DFT results

Task: estimate the one-shot HSE06 on r2SCAN+rVV10 orbitals and geometries result for an isolated slab with 6 metal-atom layers built from bulk ferroelectric Pca21 HfO2 in the (101) orientation (polar axis [001], no adsorbates) (remark: this method missed its lab check; it may have no barrier to the lower form; only metastable; the k-mesh can miss a band edge).
Answer: depth of the bulk valence band maximum below the vacuum level of the positive polar face 6.44 eV and ionisation energy from the bulk band edge (polarisation's negative face) 8.53 eV